Simulation summary

Q: What does BEEF-vdW give for Pb3SnSe4 [C2/m]?
A: The computed energy band gap is 0.4 eV.

Task: estimate the SevenNet-l3i5 (machine-learned potential) result for In2GaAlSbAs2P [Cm].
Answer: polycrystalline longitudinal elastic wave velocity vl 4.230 km s⁻¹, speed of sound (shear waves, polycrystal) 2.289 km s⁻¹ and Debye temperature from elastic constants 252.1 K

Task: estimate the optB88-vdW result for Pd2InF8 [C2/m].
Answer: DOS within ~0.4 eV of EF 0.240 states/eV per atom

Q: What does PET-OMat-S (machine-learned potential) give for MgPd2In3 [P6/mmm]?
A: The atomic volume is 22 Å^3/atom.